Relaxed structures from a DFT study of these cases:
- bulk wurtzite Al0.67Sc0.33N; ordered alloy with zigzag chains of the rarer cation, stress-free
- bulk bcc W; stress-free
- a shorted capacitor of wurtzite Al0.67Sc0.33N (0001) between W(110) electrodes; 8 cation planes thick, ordered alloy with zigzag chains of the rarer cation, bcc W strained to fit the film, abrupt single-domain model

They can include metastable forms, forms that only their symmetry keeps from distorting, and reference structures, such as a clean host or a free molecule. Many lattices were held, and may come from another functional. Learned potentials proposed many of the starting structures, and made any amorphous part.

A periodic stack of film and electrode (48 Al, 75 N, 24 Sc and 60 W atoms), relaxed in r2SCAN+rVV10 with its third lattice vector free:
207
Lattice="5.6364 0 0 -2.8182 14.7152 0 -0.1649 -5.4331 31.8723" pbc="T T T"
N 2.991 1.866 1.729
N 0.16 3.056 1.763
N 2.886 8.04 1.787
N 2.827 11.507 1.814
N -0.015 12.91 1.795
N 0.127 6.701 1.856
N 5.457 -0.045 1.964
N -0.164 9.823 2.03
N 2.677 4.925 2.073
Sc 1.926 0.041 2.231
Sc -0.843 4.887 2.278
Al 4.723 1.658 2.405
Al 1.907 3.229 2.429
Al -0.958 8.13 2.415
Sc 1.893 9.767 2.445
Al -1.022 11.477 2.445
Al 1.795 13.001 2.382
Al 1.879 6.598 2.469
N 4.614 1.767 4.275
N 1.797 3.097 4.289
N 1.793 6.696 4.33
N -1.051 8.021 4.299
N -1.08 11.587 4.312
N 1.748 12.906 4.265
N 2.017 0.001 4.406
N -0.774 4.889 4.458
N 1.99 9.794 4.556
Sc -0.067 -0.03 4.774
Sc 2.77 4.894 4.781
Al 2.832 1.654 4.893
Al 0.018 3.21 4.899
Al 0.005 6.575 4.903
Sc -0.113 9.809 4.855
Al 2.788 11.492 4.93
Al -0.023 13.039 4.881
Al 2.824 8.117 4.954
N 2.896 1.758 6.77
N 0.079 3.11 6.775
N 0.076 6.676 6.785
N 2.899 8.018 6.816
N 2.878 11.593 6.798
N 0.06 12.938 6.766
N -0.157 -0.016 6.93
N 2.671 4.89 6.943
N -0.173 9.808 6.988
Sc 1.916 -0.008 7.323
Sc -0.886 4.891 7.31
Sc 1.924 9.802 7.313
Al 4.677 1.659 7.375
Al 1.863 3.214 7.376
Al 1.86 6.562 7.392
Al -0.96 8.117 7.41
Al -0.977 11.496 7.398
Al 1.839 13.039 7.39
N 4.597 1.757 9.254
N 1.781 3.116 9.254
N 1.788 6.661 9.27
N -1.031 8.018 9.277
N -1.048 11.59 9.271
N 1.767 12.933 9.268
N 1.994 -0.013 9.473
N -0.811 4.892 9.472
N 2.009 9.798 9.465
Sc -0.093 -0.015 9.835
Sc 2.736 4.886 9.827
Sc -0.084 9.806 9.804
Al 2.816 1.671 9.867
Al 0.001 3.201 9.866
Al 0.009 6.579 9.879
Al 2.824 8.113 9.88
Al 2.811 11.487 9.882
Al -0.007 13.02 9.892
N 2.892 1.773 11.735
N 0.077 3.094 11.738
N 0.094 6.691 11.75
N 2.896 -1.806 11.767
N 2.91 8.012 11.756
N 2.894 11.587 11.757
N -0.159 9.801 11.947
N -0.171 -0.015 11.994
N 2.659 4.885 12
Sc 1.944 -0.015 12.272
Sc -0.849 4.9 12.253
Sc 1.936 9.797 12.275
Al 4.664 -1.713 12.403
Al 4.651 1.682 12.376
Al 1.839 3.181 12.377
Al 1.856 6.597 12.386
Al -0.953 8.119 12.383
Al -0.971 11.473 12.385
N 4.548 1.797 14.248
N 4.588 -1.819 14.291
N 1.74 3.064 14.254
N 1.79 6.71 14.266
N -1.017 8.019 14.263
N -1.047 11.568 14.262
N 2.025 -0.021 14.395
N -0.756 4.914 14.375
N 2.024 9.803 14.401
Sc 2.767 4.878 14.616
Sc -0.074 0.008 14.69
Sc -0.049 9.799 14.792
Al 2.789 -1.693 14.871
Al 2.789 1.645 14.892
Al -0.038 3.224 14.855
Al 0.018 6.575 14.891
Al 2.842 8.153 14.872
Al 2.824 11.449 14.895
N -0.011 3.122 16.744
N 2.694 4.856 16.672
N 2.921 8.066 16.745
N 2.834 -1.778 16.754
N -0.176 0.003 16.782
N 2.82 1.752 16.81
N 0.11 6.654 16.817
N -2.751 11.548 16.8
N -0.143 9.8 16.934
Al 4.657 -1.651 17.211
Al 1.802 3.3 17.231
Al 1.976 6.514 17.22
Sc -0.962 4.89 17.345
Sc 1.843 -0.02 17.383
Al 4.639 1.614 17.369
Al -0.942 8.143 17.44
Al -0.954 11.453 17.422
Sc 1.906 9.78 17.452
N 2.667 6.412 19.015
N 4.512 -1.661 19.071
N 1.52 3.738 19.077
W -0.613 9.662 20.109
W 0.331 -2.605 20.181
W 3.044 -2.609 20.238
W -0.685 2.279 20.241
W 3.114 4.788 20.231
W 1.236 7.217 20.231
W -1.513 7.262 20.226
W 4.056 -0.124 20.264
W 2.244 2.269 20.281
W 0.231 4.735 20.307
W 1.305 -0.094 20.378
W 2.201 9.671 20.383
W 1.258 -3.802 22.471
W 4.056 -3.803 22.454
W 2.188 -1.37 22.489
W 5.004 -1.359 22.49
W 0.324 1.093 22.495
W 3.148 1.098 22.538
W 1.258 3.545 22.486
W 4.074 3.537 22.506
W -0.648 6.005 22.488
W 2.184 6 22.46
W 0.284 8.461 22.474
W 3.133 8.454 22.461
W 0.307 -2.585 24.74
W 3.124 -2.571 24.723
W 4.077 -0.122 24.738
W -0.61 2.34 24.735
W 2.197 2.309 24.737
W 0.33 4.791 24.715
W 3.13 4.776 24.732
W -1.569 7.227 24.711
W 1.254 7.244 24.715
W -0.631 9.686 24.706
W 2.188 9.688 24.718
W 1.242 -0.132 24.765
W 4.023 -3.79 26.938
W -0.592 6.024 26.946
W -2.515 8.459 26.94
W 0.295 8.468 26.927
W 1.232 -3.797 26.994
W -0.644 -1.356 27.013
W 2.189 -1.347 27
W 0.312 1.091 26.993
W 3.155 1.109 26.995
W -1.543 3.564 26.972
W 1.266 3.558 26.963
W 2.237 6.014 26.962
W 4.853 -4.904 29.05
W 2.181 2.304 29.09
W 0.507 4.748 29.078
W -1.496 7.151 29.128
W 0.334 -2.597 29.194
W 4.17 -0.191 29.242
W 1.241 -0.052 29.176
W 3.01 -2.617 29.294
W -0.745 2.376 29.303
W 3.173 4.797 29.251
W 1.299 7.336 29.262
W -0.77 9.544 29.296
N 4.499 -3.537 30.856
N 1.625 -2.285 31.037
N 1.637 1.248 31.066
N 1.825 4.339 31.147
N -1.42 6.204 31.095
N -1.127 2.585 31.346
N 1.472 7.397 31.302
N 1.884 -5.359 31.512
N -0.983 -0.496 31.639
Sc 2.586 9.189 31.623
Sc -0.289 4.433 31.725
Al 2.693 -3.72 31.763
Al -0.14 -2.149 31.796
Sc 2.609 -0.506 31.763
Al 2.679 2.693 31.791
Al 2.517 5.993 31.823
Al -0.287 7.608 31.782
Al -0.114 1.133 31.854

A periodic stack of film and electrode (48 Al, 75 N, 24 Sc and 60 W atoms), relaxed in r2SCAN+rVV10 with its third lattice vector free:
207
Lattice="5.6364 0 0 -2.8182 14.7152 0 -0.6381 4.703 31.7485" pbc="T T T"
Al 2.866 1.596 0.016
Al -0.071 3.174 0.019
N 4.71 4.822 0.01
Al 2.753 8.262 0.043
Al -0.205 6.518 0.102
N 2.948 11.694 1.609
N 0.137 12.87 1.663
N 2.928 1.745 1.878
N 0.078 3.016 1.889
N 2.807 8.119 1.909
N -0.202 9.794 1.871
N -0.027 6.705 1.96
N 2.673 14.698 2.039
N 2.555 4.928 2.137
Sc 4.703 4.845 2.307
Sc 1.866 9.916 2.288
Al -0.952 11.474 2.319
Sc -0.869 14.667 2.318
Al 1.874 13.031 2.377
Al 4.684 1.633 2.508
Al 1.834 3.188 2.471
Al 1.766 6.636 2.494
Al -1.03 8.174 2.471
N -1.071 11.595 4.207
N 1.751 12.898 4.24
N 1.762 3.085 4.348
N -1.078 8.083 4.347
N 4.589 1.737 4.369
N 1.735 6.723 4.362
N 1.965 9.844 4.449
N -0.81 14.684 4.471
N -0.841 4.89 4.551
Sc 2.697 4.911 4.788
Sc 2.739 14.676 4.819
Al 2.801 1.651 4.935
Al -0.02 3.209 4.938
Al -0.052 6.597 4.915
Al 2.77 8.169 4.915
Sc -0.104 9.833 4.855
Al 2.803 11.488 4.888
Al -0.015 13.009 4.885
N 2.862 1.753 6.812
N 0.047 3.107 6.813
N 0.029 6.698 6.8
N 2.849 8.06 6.799
N 2.889 11.598 6.761
N 0.067 12.908 6.762
N 2.618 4.907 6.982
N -0.181 9.817 6.993
N 2.646 14.695 6.977
Sc 4.712 4.902 7.272
Sc 1.907 9.827 7.329
Sc -0.906 14.691 7.322
Al 4.649 1.662 7.396
Al 1.826 3.217 7.393
Al 1.813 6.594 7.384
Al -1.005 8.135 7.398
Al -0.985 11.492 7.405
Al 1.837 13.023 7.395
N 4.57 1.763 9.275
N 1.752 3.117 9.274
N 1.749 6.697 9.271
N -1.072 8.038 9.277
N -1.072 11.594 9.274
N 1.747 12.923 9.273
N -0.838 4.904 9.459
N 1.985 9.817 9.465
N -0.837 14.702 9.475
Sc 2.708 4.905 9.77
Sc -0.103 9.81 9.796
Sc 2.708 14.708 9.805
Al 2.789 1.676 9.874
Al -0.031 3.219 9.863
Al -0.032 6.588 9.865
Al 2.789 8.136 9.881
Al 2.792 11.488 9.893
Al -0.027 13.023 9.891
N 2.857 1.777 11.749
N 0.039 3.116 11.743
N 0.049 6.695 11.746
N 2.87 8.044 11.76
N 2.873 11.583 11.767
N 0.05 12.919 11.764
N 2.629 4.898 11.948
N -0.172 9.814 11.947
N 2.624 14.713 11.973
Sc 4.729 4.906 12.245
Al 1.83 6.591 12.341
Sc 1.904 9.812 12.312
Sc -0.908 14.709 12.269
Al 1.812 3.212 12.352
Al -0.984 8.138 12.36
Al -0.988 11.48 12.381
Al 1.824 13.019 12.371
Al 1.808 16.407 12.364
N 1.719 3.101 14.233
N 1.766 6.692 14.21
N -1.051 8.047 14.238
N 1.748 12.909 14.243
N 1.709 16.522 14.244
N -1.064 11.573 14.263
N -0.82 4.913 14.41
N -0.829 14.7 14.42
N 1.983 9.816 14.497
Sc 2.715 4.889 14.688
Sc 2.696 14.724 14.692
Al -0.048 3.225 14.85
Al -0.005 6.591 14.815
Al 2.804 8.115 14.846
Sc -0.105 9.809 14.826
Al 2.8 11.504 14.889
Al -0.023 13.028 14.854
Al -0.063 16.389 14.865
N 0.105 6.692 16.684
N 2.906 7.985 16.709
N 0.054 12.918 16.731
N 0.009 3.119 16.758
N 2.648 4.873 16.813
N 2.897 11.635 16.785
N 2.556 14.731 16.778
N -0.026 16.497 16.764
N -0.187 9.804 17.028
Sc 4.717 4.94 17.229
Al 1.888 6.518 17.329
Sc 1.953 9.783 17.291
Al 1.824 13.091 17.348
Sc -0.996 14.685 17.294
Al 1.765 16.36 17.325
Al 1.794 3.276 17.358
Al -0.955 8.093 17.354
Al -0.96 11.5 17.402
W -0.37 9.761 19.669
W 3.332 4.908 19.926
W 3.365 12.237 19.893
W 0.556 12.308 19.903
W 1.59 14.714 19.872
W 0.582 4.92 20.019
W 4.299 7.33 19.966
W 1.472 7.371 19.971
W 2.449 9.762 20.044
W -0.281 17.066 19.957
W -3.109 17.177 19.955
W -1.262 14.666 20.084
W 0.556 8.561 22.129
W 3.406 8.562 22.137
W -1.285 11.018 22.096
W 1.485 11.022 22.101
W 2.454 13.476 22.148
W 1.543 3.658 22.185
W 4.345 3.651 22.171
W -0.369 6.091 22.169
W 2.468 6.089 22.176
W -0.337 13.464 22.159
W -2.231 15.928 22.188
W 0.616 15.927 22.184
W -0.358 9.789 24.331
W 2.447 9.796 24.327
W 0.599 4.879 24.434
W 1.506 7.323 24.37
W 4.339 7.308 24.384
W 0.596 12.255 24.378
W 3.407 12.257 24.363
W -1.28 14.689 24.435
W 1.524 14.69 24.441
W -0.345 17.136 24.443
W 2.465 17.162 24.427
W 3.401 4.874 24.452
W 3.388 8.545 26.474
W -1.289 11.039 26.486
W 0.566 8.54 26.56
W 1.528 11.032 26.566
W -2.248 15.916 26.638
W -0.361 6.113 26.698
W 2.416 6.119 26.745
W 2.469 13.452 26.675
W 0.588 15.929 26.713
W -1.289 18.355 26.702
W 1.548 18.373 26.71
W -0.303 13.438 26.788
W -0.493 9.771 28.591
W 2.612 9.799 28.561
W 4.231 7.279 28.82
W -1.539 14.936 28.814
W 0.765 4.854 28.933
N 2.349 6.195 28.859
W -0.292 17.132 28.912
W -2.108 12.296 28.984
N -0.229 13.385 29.023
W 1.458 14.613 28.967
W 2.483 17.132 29.003
W 3.71 4.738 29.087
W 1.181 7.713 29.331
W 0.9 11.812 29.377
N 1.063 9.738 29.845
N -1.668 16.338 30.653
N 1.05 17.741 30.65
N 3.952 6.418 30.965
N -1.879 12.558 31.115
N 1.13 7.701 31.288
N 0.884 11.694 31.326
N 1.365 14.59 31.255
N 1.353 4.706 31.358
Sc -0.698 14.303 31.412
Al 2.18 16.195 31.505
Sc 4.971 4.694 31.624
Al -0.675 17.764 31.558
Sc 2.02 9.687 31.701
